DFT results

r²SCAN run on BaHf2F10 (C2/c) finished: shear modulus = 17.4 GPa, Young's modulus = 45.7 GPa, Poisson ratio = 0.32, density = 5.75 g/cm³, hydrostatic bulk modulus = 40.2 GPa, universal anisotropy index = 3.1
r²SCAN run on AuTiS2 (No. 166) finished: shear modulus = 37.0 GPa, Young's modulus = 97.7 GPa, Poisson ratio = 0.32, density = 6.80 g/cm³, hydrostatic bulk modulus = 77.8 GPa, universal anisotropy index = 2.6
r2SCAN+U run on Co2FeGeO6 (No. 146) finished: shear modulus = 96.9 GPa, Young's modulus = 253 GPa, Poisson ratio = 0.31, density = 5.92 g/cm³, hydrostatic bulk modulus = 216 GPa, universal anisotropy index = 0.18
r²SCAN run on ScNbCoRu (P4mm) finished: shear modulus = 78.6 GPa, Young's modulus = 202 GPa, Poisson ratio = 0.29, density = 7.89 g/cm³, hydrostatic bulk modulus = 157 GPa, universal anisotropy index = 0.05
r²SCAN run on Sb2(HPO3)3 (P-1) finished: shear modulus = 12.6 GPa, Young's modulus = 31.1 GPa, Poisson ratio = 0.23, density = 3.31 g/cm³, hydrostatic bulk modulus = 14.8 GPa, universal anisotropy index = 2.4; vs observed: density 3.33 g/cm³ (triclinic, single crystal)
r²SCAN run on CaRhGeSi2 (No. 107) finished: shear modulus = 30.4 GPa, Young's modulus = 83.1 GPa, Poisson ratio = 0.37, density = 5.07 g/cm³, hydrostatic bulk modulus = 103 GPa, universal anisotropy index = 1.8
r²SCAN run on Pd7InGe2 (No. 139) finished: shear modulus = 48.8 GPa, Young's modulus = 133 GPa, Poisson ratio = 0.36, density = 10.3 g/cm³, hydrostatic bulk modulus = 158 GPa, universal anisotropy index = 0.38
r²SCAN run on CaMg5As4 (P-3m1) finished: shear modulus = 31.9 GPa, Young's modulus = 80.7 GPa, Poisson ratio = 0.26, density = 3.45 g/cm³, hydrostatic bulk modulus = 56.4 GPa, universal anisotropy index = 0.59
r2SCAN+rVV10 run on Tl3Sr2PaS6 (No. 12) finished: shear modulus = 21.8 GPa, Young's modulus = 55.7 GPa, Poisson ratio = 0.28, density = 5.98 g/cm³, hydrostatic bulk modulus = 41.4 GPa, universal anisotropy index = 0.69
r²SCAN run on BaMgAgAl2 (No. 44) finished: shear modulus = 27.0 GPa, Young's modulus = 68.2 GPa, Poisson ratio = 0.26, density = 4.29 g/cm³, hydrostatic bulk modulus = 48.0 GPa, universal anisotropy index = 0.49
r²SCAN run on HfNb2AlC2 (No. 194) finished: shear modulus = 142 GPa, Young's modulus = 344 GPa, Poisson ratio = 0.21, density = 8.28 g/cm³, hydrostatic bulk modulus = 200 GPa, universal anisotropy index = 0.08
r²SCAN run on CaLaON (No. 160) finished: shear modulus = 60.3 GPa, Young's modulus = 153 GPa, Poisson ratio = 0.27, density = 5.24 g/cm³, hydrostatic bulk modulus = 110 GPa, universal anisotropy index = 0.16